Computed values

formula, symmetry, system, method, remark, effective formation energy (stoichiometric crystal at 300 °C) [eV]
Al3Ta, I4/mmm, "Al vacancy, D022 structure", r2SCAN meta-GGA, this method missed its lab check on diffusion in compounds, 1.68